Computed values

formula; symmetry; system; functional; remark; substitutional energy [eV]
L12 Al3Ti; Pm-3m, no. 221; substitutional tin impurity at the titanium site, 1 of 8 replaced; TM; -; 2.94
TiMoMn4; F-43m; Ag substituting for Ti, 1 in 4; PBEsol; -; 1.79
Ga2Ag3Sc2; C2/m, no. 12; substitutional mercury impurity at the gallium site, 1 of 8 replaced; LDA; doubtful: it includes the strain energy of another functional's geometry; 0.68
TiSi2-type Al2Ru; -; substitutional cadmium impurity at the ruthenium site, 1 of 8 replaced; r2SCAN; -; 4.67